Calculated properties

compound  space group  case  functional  result  experimental value
Sn7Nb12O44 (001) surface  P-1  -  r2SCAN  E_surf 1.19 J/m^2  -
ZnBeSiO4  R3  -  r2SCAN  mean atomic volume 10.4 Å³/atom  -
Ba5BeTa24O66  C2  -  r2SCAN  formation enthalpy -3.15 eV/atom  -
lithium aluminium oxide (LiAlO2)  I-42d  -  r2SCAN+U  magnetic moment per atom 0.00 μB/atom  -
BeAl2SiN4  Pmn2_1  -  r2SCAN  theoretical density 3.25 g/cm^3; energy relative to the most stable decomposition products 26 meV/atom; cohesion energy 5.84 eV/atom  -
LiZn10GaGe8Se16S12  C2  -  r2SCAN+rVV10  calculated energy gap 2.14 eV  -
arsenic(V) fluoride (AsF5)  P6_3/mmc  -  rev-vdW-DF2  magnetic moment per atom 0.00 μB/atom  -
ScTi2N3  C2/m  -  RPBE  Ead of H using RPBE 0.36 eV  -
Ru2Si (001) surface  Pnma  -  r2SCAN  work function 4.62 eV  -
HgBeO2 (001) surface  P-1  -  r2SCAN+rVV10  IE (semilocal DFT) 6.60 eV; χ (semilocal DFT) 5.22 eV  -
Ca2HfTiO6  R-3  -  r2SCAN  formation enthalpy -3.50 eV/atom  -
YTiNb26V26C54  P-3m1  -  PBEsol  mean atomic volume 10.0 Å³/atom  -
Ca2FeAlO6  P2_1/c  -  r2SCAN  theoretical density 4.28 g/cm^3; energy relative to the most stable decomposition products -8 meV/atom; cohesion energy 5.58 eV/atom  -
CaAl3 (10-10) surface  P6_3/mmc  -  r2SCAN  E_surf 0.88 J/m^2  -
zinc diazide (Zn(N3)2)  C2  -  r2SCAN+rVV10  magnetic moment per atom 0.00 μB/atom  -
K3GdSc2O6  C2/m  -  r2SCAN  theoretical density 4.36 g/cm^3; energy relative to the most stable decomposition products 21 meV/atom; cohesion energy 5.61 eV/atom  -
LiY4ZnSi2  I4/mcm  -  r2SCAN  magnetic moment per atom 0.00 μB/atom  -
Rb2BaMo2O8  R-3m  -  r2SCAN+rVV10  theoretical density 4.54 g/cm^3; energy relative to the most stable decomposition products -10 meV/atom; cohesion energy 5.51 eV/atom  -
Sc4Zr7Pb2B20  P-6m2  -  r2SCAN  mean atomic volume 11.6 Å³/atom  -
GeSi9  C2221  -  HSE06  calculated Eg^dir 2.29 eV; calculated SOC-corrected band gap 1.81 eV  -
sulvanite (Cu3VS4)  -  -  r2SCAN  theoretical density 3.95 g/cm^3; energy relative to the most stable decomposition products -122 meV/atom; cohesion energy 4.24 eV/atom  density = 4 g/cm³ (sulvanite, specific gravity)
Mn2Co2NiGeSb (010) surface  Pmn2_1  slab: large  r2SCAN  Ead of O using r²SCAN -0.67 eV  -
AgAlSnSe4  Imma  (100) surface  r2SCAN  E_surf 0.38 J/m^2  -
GaSiAsO6 (11-22) surface  P312  -  r2SCAN  E_surf 1.41 J/m^2  -